Calculated properties

ωB97M-V//ωB97X-D3(BJ) gives gaseous TeBr3 (name: tellurium tribromide) a tellurium 5p content of the orbital containing the added electron in the relaxed negative ion of 70 %, a bromine 4p content of the orbital containing the added electron in the relaxed negative ion of 29 % and an RMS radius of the excess-electron orbital in the relaxed anion of 2.1 Å.
ωB97M-V//ωB97X-D3(BJ) gives gaseous TeCl(OEt) (name: chloro(ethoxo)tellurium) a tellurium 5p content of the orbital containing the added electron in the relaxed negative ion of 86 %, a chlorine 3p content of the orbital containing the added electron in the relaxed negative ion of 9 % and an RMS radius of the excess-electron orbital in the relaxed anion of 1.8 Å.
ωB97M-V//ωB97X-D3(BJ) predicts that gaseous TeH(vinyl) (name: hydrido(vinyl)tellurium) (remark: the ion is at best metastable) has a tellurium 5p content of the orbital containing the added electron in the relaxed negative ion of 33 %, a hydrogen 1s content of the orbital containing the added electron in the relaxed negative ion of 25 %, a carbon 2p content of the orbital containing the added electron in the relaxed negative ion of 21 %, a tellurium 5s content of the orbital containing the added electron in the relaxed negative ion of 8 %, a carbon 2s content of the orbital containing the added electron in the relaxed negative ion of 6 % and an excess-electron orbital weight outside the occupied free-atom shells (relaxed anion) of 7 %.
ωB97M-V//ωB97X-D3(BJ) predicts that gaseous TeCl(NHMe) (name: chloro(methylamido)tellurium) has a tellurium 5p content of the orbital containing the added electron in the relaxed negative ion of 68 %, a nitrogen 2p content of the orbital containing the added electron in the relaxed negative ion of 16 %, a chlorine 3p content of the orbital containing the added electron in the relaxed negative ion of 12 % and an RMS radius of the excess-electron orbital in the relaxed anion of 2.0 Å.
ωB97M-V//ωB97X-D3(BJ) gives gaseous TeCl(NH2) (name: amidochlorotellurium) a tellurium 5p content of the orbital containing the added electron in the relaxed negative ion of 70 %, a nitrogen 2p content of the orbital containing the added electron in the relaxed negative ion of 14 %, a chlorine 3p content of the orbital containing the added electron in the relaxed negative ion of 13 % and an RMS radius of the excess-electron orbital in the relaxed anion of 2.0 Å.
ωB97M-V//ωB97X-D3(BJ) predicts that gaseous TeO (name: tellurium monoxide) has a tellurium 5p content of the orbital containing the added electron in the relaxed negative ion of 65 %, an oxygen 2p content of the orbital containing the added electron in the relaxed negative ion of 31 % and an RMS radius of the excess-electron orbital in the relaxed anion of 1.8 Å.
ωB97M-V//ωB97X-D3(BJ) gives gaseous TeCl(OiPr) (name: chloro(isopropoxo)tellurium) a tellurium 5p content of the orbital containing the added electron in the relaxed negative ion of 86 %, a chlorine 3p content of the orbital containing the added electron in the relaxed negative ion of 9 % and an RMS radius of the excess-electron orbital in the relaxed anion of 1.8 Å.
ωB97M-V//ωB97X-D3(BJ) gives gaseous Te(SiMe3) (name: (trimethylsilyl)tellurium) a tellurium 5p content of the orbital containing the added electron in the relaxed negative ion of 92 % and an RMS radius of the excess-electron orbital in the relaxed anion of 1.8 Å.
ωB97M-V//ωB97X-D3(BJ) gives gaseous Te(OH)2 (name: dihydroxotellurium) a tellurium 5p content of the orbital containing the added electron in the relaxed negative ion of 93 %, an oxygen 2p content of the orbital containing the added electron in the relaxed negative ion of 5 % and an RMS radius of the excess-electron orbital in the relaxed anion of 1.7 Å.